formula & system & method & remark & result \\
\hline
hydroxylated α-Al2O3(0001) slab bearing 15.3 bridging OH per square nanometer of surface & band of the antisymmetric Al-C stretch of CH3 bonded to Al (mixed with the rock of CH3 bonded to Al; the higher in wavenumber of 2 such; 2 modes per cell) at the reacting site after the step O-SiMe3* + Al2Me6 → O-Al2Me5* + SiMe4 (earlier: SiMe3(NMe2) binds at O-H and loses NMe2 as HNMe2), 1.4 nm² cell & rev-vdW-DF2 & the product may have lower forms & mean length of the stretching bonds 1.980 Å \\
α-cristobalite SiO2(101) with 4.9 single silanols per nm² & band of the symmetric N-C stretch of CH3 bonded to N (3 modes per cell) at the reacting site before the step O-Mo(NMe2)3* → O-MoH(NMe2)2* + MeN=CH2 (earlier: Mo(NMe2)4 binds at O-H and loses NMe2 as HNMe2), 1.6 nm² cell & r2SCAN+rVV10 & - & mean length of the stretching bonds 1.461 Å; Cartesian force constant between the bond's two atoms (along the bond) 17.9 eV/Å²; share of the named motion in the band 62 % \\
Si0.5Ge0.5(100), with OH on each dimer's Si and H on its Ge, on alternate sides of the row & band of the Si-O stretch of O bonded to Hf and Si (mixed with the symmetric N-C stretch of CH3 bonded to N; Hf-O stretch of O bonded to Hf and Si; one mode per cell) at the reacting site after the step O-H* + Hf(NMe2)4 → O-Hf(NMe2)3* + HNMe2, 1.2 nm² cell & rev-vdW-DF2 & one random arrangement of the alloy; the product may have lower forms & mean length of the stretching bonds 1.632 Å \\
OH-modified Si(111) with one Si–OH bond at every surface Si atom & band of the O-H stretch of weakly hydrogen-bonded OH bonded to Si (mixed with the O-H stretch of OH bonded to Si; one mode per cell) at the reacting site after the step O-H* + SiMe3(NMe2) → O-SiMe3* + HNMe2, 1.2 nm² cell & DFT (PBEsol) & an idealized termination; the product may have lower forms & mean length of the stretching bonds 0.977 Å \\
OH-terminated amorphous InGaZnO4 (6.9 OH nm⁻²) & band of the antisymmetric C-H stretch of CH3 bonded to Si (the lower in wavenumber of 2 such; one mode per cell) at the reacting site after the step O-H* + O-SiMe2(NMe2)* → (O)2SiMe2* + HNMe2 (earlier: SiMe2(NMe2)2 binds at O-H and loses NMe2 as HNMe2), 1.2 nm² cell & DFT (PBEsol) & one small patch, and a learned potential made the glass; the product may have lower forms & mean length of the stretching bonds 1.107 Å \\
hydroxylated monoclinic HfO2(-111), with 2.3 terminal OH and 2.3 bridging OH per nm² & band of the symmetric S-O stretch of O bonded to Hf and S (mixed with the skeletal bend at S bonded to C and three O; one mode per cell) at the reacting site after the step OH* + MeSO3H → O3SMe* + H2O, 1.3 nm² cell & DFT (PBEsol) & the product may have lower forms & mean length of the stretching bonds 1.500 Å \\
bare (10-10) surface of wurtzite ZnO & band of the Mo-O stretch of O bonded to Mo (one mode per cell) at the reacting site after the step MoO2Cl2 → MoO2Cl* + Cl*, 1.3 nm² cell & rev-vdW-DF2 & the product may have lower forms & mean length of the stretching bonds 1.678 Å \\
β-Si3N4(0001) surface terminated with 6.0 NH2 and 6.0 NH per nm² & band of the Si-N stretch of NH2 bonded to Si (3 modes per cell) at the reacting site before the step N-H* + Hf(OMe)4 → N-Hf(OMe)3* + MeOH, 1.5 nm² cell & rev-vdW-DF2 & - & mean length of the stretching bonds 1.741 Å \\
(10-10) face of AlN whose topmost Al atoms each carry one NH2 and whose topmost N atoms each carry one H & band of the Al-N stretch of NH2 bonded to Al (mixed with the motion of the slab's own bonds; the lower in wavenumber of 2 such; 5 modes per cell) at the reacting site before the step N-H* + MoO2Cl2 → N-MoO2Cl* + HCl, 0.9 nm² cell & DFT (PBEsol) & - & mean length of the stretching bonds 1.843 Å \\
bare (110)-oriented Mo & band of the symmetric Mo-C stretch of CH3 bonded to three Mo (one mode per cell) at the reacting site after the step OMe* → O* + CH3* (earlier: OMe is adsorbed alone), 1.1 nm² cell & DFT (PBEsol) & the product may have lower forms & mean length of the stretching bonds 2.321 Å \\
bare Rh(111) & band of the C-O stretch of CO bonded to Ni and Rh (2 modes per cell) at the reacting site after the step Ni(CO)4 → Ni(CO)3* + CO*, 1.0 nm² cell & DFT (PBEsol) & the product may have lower forms & mean length of the stretching bonds 1.174 Å \\
bare (0001)-oriented Ru & band of the antisymmetric C-H stretch of CH3 bonded to three Ru (2 modes per cell) at the reacting site after the step GaMe3 → GaMe2* + Me*, 1.0 nm² cell & r2SCAN+rVV10 & the product may have lower forms & mean length of the stretching bonds 1.116 Å; Cartesian force constant between the bond's two atoms (along the bond) 24.9 eV/Å² \\
bare (111)-oriented Ir & band of the symmetric Si-C stretch of CH3 bonded to Si (one mode per cell) at the reacting site after the step SiHMe3 → SiMe3* + H*, 1.0 nm² cell & DFT (PBEsol) & the product may have lower forms & mean length of the stretching bonds 1.883 Å \\
OH-terminated 4H-SiC(0001) (one OH per surface Si atom) & band of the O-H stretch of hydrogen-bonded OH bonded to Si (the 2nd highest in wavenumber of 3 such; one mode per cell) at the reacting site after the step O-H* + HfCl4 → O-HfCl3* + HCl, 1.0 nm² cell & rev-vdW-DF2 & an idealized termination; the product may have lower forms & mean length of the stretching bonds 0.987 Å \\
bare (111)-oriented Cu & band of the Mo-Cl stretch of Cl bonded to Mo (one mode per cell) at the reacting site after the step MoO2Cl2 → MoO2Cl* + Cl*, 0.9 nm² cell & r2SCAN+rVV10 & the product may have lower forms & mean length of the stretching bonds 2.260 Å; Cartesian force constant between the bond's two atoms (along the bond) 14.8 eV/Å² \\
bare (110)-oriented W & band of the symmetric C-H stretch of CH3 bonded to C (2 modes per cell) at the reacting site after the step Ru(dmbd)(CO)3 → Ru(dmbd)(CO)2* + CO* (dmbd = 2,3-dimethylbutadiene), 1.1 nm² cell & r2SCAN+rVV10 & the product may have lower forms & mean length of the stretching bonds 1.096 Å; Cartesian force constant between the bond's two atoms (along the bond) 28.9 eV/Å² \\
bare (0001)-oriented Co & band of the antisymmetric Mo-Cl stretch of Cl bonded to Co and Mo (one mode per cell) at the reacting site after the step MoOCl4 → MoOCl3* + Cl*, 0.8 nm² cell & DFT (PBEsol) & the product may have lower forms & mean length of the stretching bonds 2.352 Å \\